RaCd2P2 [P-3m1], (11-20) surface, 8.8 Å film by DFT-r2SCAN => EA 2.90 eV